Calculated properties

tetragonal barium titanate (No. 99)
functional: DFT-LDA
computed bandgap energy: 1.77 eV
lab value: band gap = 3.2 eV (undoped)

4H-silicon carbide (No. 186), -2% [0001] uniaxial strain
functional: DFT (PBEsol)
computed bandgap energy: 2.03 eV
lab value: unstrained SiC (4H, P63mc): band gap = 3.3 eV (approximate)